Simulation summary

AgCu2F8Si (space group P-1, #2) / r2SCAN meta-GGA / E_f -2.25 eV atom⁻¹
AcCl6InRb2 (space group P21/c, #14) / r2SCAN+rVV10 / E_f -2.24 eV atom⁻¹
CuLaPt (space group P-6m2, #187) / r2SCAN meta-GGA / E_f -0.80 eV atom⁻¹
AuBa2I (space group R3m, #160) / r2SCAN+rVV10 / E_f -1.20 eV atom⁻¹
Ho3Pt (space group Pnma, #62) / r2SCAN meta-GGA / E_f -0.81 eV atom⁻¹
Fe4Ir (space group I4/m, #87) / r2SCAN meta-GGA / E_f -0.13 eV atom⁻¹
EuO16Ta6 (space group Amm2, #38) / r2SCAN meta-GGA / E_f -3.16 eV atom⁻¹
BaMgGa4 (space group P6/mmm) / r2SCAN meta-GGA / E_f -0.38 eV atom⁻¹
LiNa4Pa3Te8 (space group R-3m, #166) / r2SCAN+rVV10 / E_f -1.11 eV atom⁻¹
H2Rb4S (space group I41/amd, #141) / r2SCAN+rVV10 / E_f -0.65 eV atom⁻¹
FeIr2Cu (space group C2/m) / r2SCAN meta-GGA / E_f -0.03 eV atom⁻¹
Pb4EuSb3O13 (space group Cm) / r2SCAN meta-GGA / E_f -1.71 eV atom⁻¹